{"formula": "cubic InAs", "sg": "F-43m", "case": "Er-for-In substitution, neutral, defect concentration 1 × 10²⁰ cm⁻³", "xc": "r²SCAN + T-matrix and Boltzmann transport", "remark": "this method missed its lab check; the host's gap nearly or wholly closes in this functional", "LTC at 300 K with the defect modelled solely by its mass difference ΔM [W/m·K]": 20.4, "phonon thermal conductivity at 300 K with defect-induced force-constant changes but no mass difference [W/m·K]": 14.6}
{"formula": "3C-SiC", "case": "Mn-for-C substitution, defect charge +2, 2S = 3, off-center Mn (vacancy-interstitial-like geometry), n_def = 1×10²⁰ cm⁻³, phonon-carrier scattering not included", "xc": "r²SCAN + T-matrix and Boltzmann transport", "remark": "this method missed its lab check on dopants that give free carriers; leaves out scattering by the defect's spin or reorientation; may not be converged in the phonon mesh", "LTC at 300 K with the defect modelled solely by its mass difference ΔM [W/m·K]": 279}
{"formula": "C", "sg": "Fd-3m", "case": "Ir on C's site, charge +1, no free-carrier scattering", "xc": "r²SCAN + T-matrix and Boltzmann transport", "remark": "this method missed its lab check on dopants that give free carriers; rough, as it's largely extrapolated to long waves", "κ_lat(300 K) at a defect concentration of 1×10²¹ cm⁻³ [W/m·K]": 91.6}
{"formula": "alpha-Al2O3", "sg": "R-3c", "case": "W-for-Al substitution, charge state +3, free-carrier scattering neglected, defect concentration 1 × 10²⁰ cm⁻³, directionally averaged", "xc": "r²SCAN + T-matrix and Boltzmann transport", "remark": "this method missed its lab check on dopants that give free carriers", "LTC at 300 K with the defect modelled solely by its mass difference ΔM [W/m·K]": 27.9}
{"formula": "rhombohedral ZnInGaO4", "sg": "R3m", "case": "B-for-Ga substitution, ordered model, charge q = 0, n_def = 1×10²⁰ cm⁻³", "xc": "HSE06 (partly with r²SCAN force constants) + T-matrix and Boltzmann transport", "remark": "the same calculation in r2SCAN missed its lab check; the real, disordered material conducts heat much less well", "lattice thermal conductivity perpendicular to the c axis at 300 K [W/m·K]": 22.8, "phonon thermal conductivity parallel to the c-axis at T = 300 K [W/m·K]": 17.6}
{"formula": "bixbyite In2O3", "case": "C-for-O substitution, net charge -1, 1 unpaired e⁻, 1E20 defects/cc, free-carrier scattering omitted", "xc": "HSE06 (partly with r²SCAN force constants) + T-matrix and Boltzmann transport", "remark": "the same calculation in r2SCAN missed its lab check on dopants that give free carriers; the defect's scattering is probably a little low; leaves out scattering by the defect's spin or reorientation; the change in the bonds probably reaches beyond the atoms calculated", "phonon thermal conductivity at 300 K with defect-induced force-constant changes but no mass difference [W/m·K]": 11.5}
{"formula": "zinc-blende InP", "sg": "F-43m", "case": "F on P's site, charge +2, F relaxed off the site, no free-carrier scattering, 1e20 defects/cm³", "xc": "HSE06 (partly with r²SCAN force constants) + T-matrix and Boltzmann transport", "remark": "the same calculation in r2SCAN missed its lab check on dopants that give free carriers; the defect's scattering is probably a little low; rough, as a distortion around the defect is nearly unstable", "phonon thermal conductivity at 300 K with defect-induced force-constant changes but no mass difference [W/m·K]": 15.4}
{"formula": "beta-Ga2O3", "sg": "C2/m", "case": "Hf-for-Ga substitution, Ga_oct site, charge state +1, n_def = 1 × 10²⁰ cm⁻³, scattering by free carriers not included, isotropic average", "xc": "r²SCAN + T-matrix and Boltzmann transport", "remark": "this method missed its lab check on dopants that give free carriers; the defect's scattering is probably a little low", "phonon thermal conductivity at 300 K with mean free paths limited to 20 nm by boundary scattering [W/m·K]": 5.38, "phonon thermal conductivity at 300 K with mean free paths limited to 100 nm by boundary scattering [W/m·K]": 8.16, "phonon thermal conductivity at 300 K with mean free paths limited to 1000 nm by boundary scattering [W/m·K]": 11.9}